DFT results

r2SCAN meta-GGA predicts that Al diffusion along the (112̄4)[11̄00] symmetric tilt grain boundary in hcp Ru (remark: this method missed its lab check) has a substitutional aluminum energy relative to the most stable aluminum state there of 0.00 eV, an excess energy of the Al_Ru–V_Ru defect complex over the most favorable Al state there of 1.37 eV and a ΔE_int for Al (interstitial or interstitialcy, relative to the most stable Al state there) of 0.45 eV. r2SCAN meta-GGA gives Al diffusion along the coincidence interface of Ru(0001) with N-terminated TiN(111) (matched at 16:13 surface cells, rotated by 13.9°, TiN strained by 0.3% and 0.3%) (remark: this method missed its lab check; an idealized interface) a substitutional aluminum energy relative to the most stable aluminum state there of 0.00 eV and an excess energy of the Al_Ru–V_Ru defect complex over the most favorable Al state there of 0.77 eV.